DFT results

| Formula | Space group | Case | Functional | Remark | Average electron effective mass [mₑ] |
|---|---|---|---|---|---|
| Al2GaBN4 | P3m1 | - | rev-vdW-DF2 | - | 0.33 |
| Sn3SrNb2O9 | P-3m1 | - | BLYP | doubtful | 0.55 |
| GaCuSiO4 | C2/m | - | LAK | - | 0.97 |
| Ta3AgO8 | Pmmn | - | DFT-r2SCAN | - | 1.11 |
| Sn4SSeTe2 | Pm | - | DFT (LDA) | doubtful | 0.21 |
| Ge2NF | Pmn21 | - | GLLB-SC | - | 0.27 |
| Ga2PCl | R3m | - | DFT-PBE | - | 0.25 |
| AlIn2Y3N6 | P4mm | - | DFT-PBE | - | 0.13 |
| Al2SeS | Pmn21 | - | DFT-PBE | doubtful | 1.43 |
| GaB3N4 | C2/m | - | r2SCAN+D3(BJ) | - | 0.69 |
| NaAlTe2 | I4/mcm | - | DFT-PBE | - | 0.28 |
| In8Te2Se5S | - | sheet | DFT-PBEsol | - | 0.17 |
| TiCaO3 | Pm-3m | constrained to the PbTiO3 lattice | revPBE | - | 0.62 |
| Na2HgI4 | I-4 | +2% biaxial strain in the (001) plane | DFT-PBE | - | 0.61 |
| Al5P2As3 | R3m | +1% equibiaxial strain in (0001), other strain components zero | DFT-PBE | - | 0.33 |
| SnHfS2Se2 | P3m1 | - | DFT-PBEsol | - | 0.46 |
| CdPbI4 | R-3m | - | PBE+rVV10L | - | 0.46 |
| In2ScN3 | Cmc21 | - | DFT-PBEsol | - | 0.36 |
| Zn4Mg3S3Se4 | Imm2 | -3% isotropic strain within the (001) plane | DFT-PBEsol | - | 0.16 |
| SnGe5N8 | R-3m | - | DFT (LDA) | - | 0.21 |
| Al4InSb5 | R3m | - | DFT-PBEsol | doubtful | 0.16 |
| AlYO3 | R32 | +1.2% [1-100] uniaxial strain | DFT-PBEsol | - | 0.48 |
| wurtzite AlP | P63mc | - | DFT-PBE | - | 0.33 |
| Li3Na3Sb2 | P3m1 | constrained to the Na3Li3As2 lattice | RPBE | - | 0.33 |